Sr4HgPb2 [R-3m], lutetium at the strontium position (7-fold site), 1-in-16 replacement / hybrid DFT (HSE06) (remark: doubtful) / calculated gap between filled and empty levels: 0.173 eV / net spin moment of the cell: 1 μB
In4Al3As4Sb3 [Cm], neutral In vacancy (next to 3 As and 1 Sb), 42-atom cell / hybrid DFT (HSE06) (remark: doubtful: the moment doesn't fit the electron count, so bands are partly filled on this k-mesh) / calculated gap between filled and empty levels: 0.000 eV / net spin moment of the cell: 0.500 μB / largest spin moment on one atom: 0.086 μB
4H-SiC [P63mc], rhodium at the silicon position (site 2 of 2), 1-in-16 replacement / mBJ / calculated gap between filled and empty levels: 0.000 eV
Mg3Cd2Zn3S8 [Pm], In substituting for Mg (site 3 of 3), 1 in 6 / r2SCAN0 / calculated gap between filled and empty levels: 0.000 eV
chalcopyrite ZnSnAs2, molybdenum at the zinc position, 1-in-8 replacement / hybrid DFT (HSE06) / calculated gap between filled and empty levels: 0.199 eV
RbCl [R3m], sulfur at the chlorine position (site 2 of 2), 1-in-14 replacement / ωB97X / calculated gap between filled and empty levels: 7.137 eV / net spin moment of the cell: 1 μB
NiVO4 [Imma], tungsten at the vanadium position, 1-in-6 replacement / optB88-vdW (remark: doubtful: the moment doesn't fit the electron count, so bands are partly filled on this k-mesh) / calculated gap between filled and empty levels: 0.000 eV
In6P5As [Pmm2], Ru substituting for In (site 4 of 4), 1 in 12 / MS-PBEl (remark: doubtful: the moment doesn't fit the electron count, so bands are partly filled on this k-mesh) / calculated gap between filled and empty levels: 0.000 eV
Cu3V2O8 [P21/c] / HSEsol (remark: not the ground state) / calculated gap between filled and empty levels: 2.522 eV / largest spin moment on one atom: 0.755 μB
In2Al2AsSb3 [Pm], neutral indium vacancy (next to 4 Sb), supercell of 32 atoms / hybrid DFT (HSE06) / calculated gap between filled and empty levels: 0.000 eV / net spin moment of the cell: 1 μB / largest spin moment on one atom: 0.332 μB
Sn2Pt2S3Se5 [P3m1], neutral native tin interstitial, supercell of 48 atoms / hybrid DFT (HSE06) / calculated gap between filled and empty levels: 0.000 eV
CsGaBr4 [Pnma], neutral Br vacancy (site 1 of 3), 24-atom cell / DD-RSH-CAM / calculated gap between filled and empty levels: 3.328 eV / net spin moment of the cell: 1 μB / largest spin moment on one atom: 0.351 μB
InGa3BP5 [R3m], tin at the indium position, 1-in-7 replacement / hybrid DFT (HSE06) / calculated gap between filled and empty levels: 0.000 eV
M-type GdTaO4, gold at the tantalum position, 1-in-4 replacement / HISS / calculated gap between filled and empty levels: 3.603 eV / net spin moment of the cell: 28 μB / largest spin moment on one atom: 6.927 μB
In5GaAl2As8 [Pm], neutral indium vacancy (site 3 of 5), supercell of 32 atoms / DFT-PBEsol / calculated gap between filled and empty levels: 0.000 eV
AsS2 [P21], vanadium at the arsenic position (site 3 of 4), 1-in-8 replacement / rVV10 / calculated gap between filled and empty levels: 0.126 eV
Cu2CdSnSe3Te [Cm], nickel at the copper position, doped with 25% nickel / CAM-B3LYP / calculated gap between filled and empty levels: 2.761 eV / net spin moment of the cell: 1 μB / largest spin moment on one atom: 0.930 μB
In7GaAs6Sb2 [Pm] / vdW-DF2 / calculated gap between filled and empty levels: 0.000 eV
NaCl-type SnSe, yttrium at the tin position, 1-in-16 replacement / hybrid DFT (HSE06) / calculated gap between filled and empty levels: 0.000 eV
Mg2PbSnSe4 [Pmm2], neutral Se vacancy (site 1 of 4), 32-atom cell / SOGGA11 / calculated gap between filled and empty levels: 0.198 eV
Rb2Li2ZrTe4 [C2], neutral tellurium vacancy, supercell of 36 atoms / DD-RSH-CAM / calculated gap between filled and empty levels: 1.973 eV
phenacite-type Ge3N4, copper at the germanium position, 1-in-18 replacement / CAM-B3LYP / calculated gap between filled and empty levels: 4.040 eV / net spin moment of the cell: 3 μB / largest spin moment on one atom: 0.837 μB
CdSn5Te6 [C2/m], neutral native cadmium interstitial, supercell of 36 atoms / GAM / calculated gap between filled and empty levels: 0.000 eV
HgZn3Se2Te2 [P3m1] / DFT (r2SCAN) / calculated gap between filled and empty levels: 0.110 eV
In8PCAs6 [Amm2], large pair separation / DFT-PBEsol / calculated gap between filled and empty levels: 0.000 eV
diamond-cubic Ge, substitutional lithium impurity, doped with 6.25% lithium / r2SCAN+D3(BJ) / calculated gap between filled and empty levels: 0.000 eV
In2Ga4As5Sb [C2], tellurium at the arsenic position (site 1 of 3), 1-in-10 replacement / DFT-PBEsol (remark: doubtful: it relaxed to a cell whose proportions differ from the given one's by over 8%) / calculated gap between filled and empty levels: 0.000 eV
SnGe9Si2 [P-4m2], indium at the tin position, 1-in-4 replacement / SCAN / calculated gap between filled and empty levels: 0.000 eV
Cu3TeS3F [R3m], neutral native copper interstitial, supercell of 32 atoms / DFT (LDA) / calculated gap between filled and empty levels: 0.000 eV
ZrTe5 [Cmcm], tin at the zirconium position, 1-in-6 replacement / HSE06+D3(BJ) / calculated gap between filled and empty levels: 0.000 eV
GeSi2C2Sn [P1], neutral carbon vacancy (site 1 of 3), supercell of 24 atoms / TASK / calculated gap between filled and empty levels: 0.078 eV
NiTl2OsO6 [Fm-3m], indium at the nickel position, 1-in-4 replacement / r2SCAN+rVV10 (remark: not the ground state) / calculated gap between filled and empty levels: 0.000 eV